* Zr2VN2 (space group C2/m): DFT (PBEsol) Debye temperature from elastic constants 620.7 K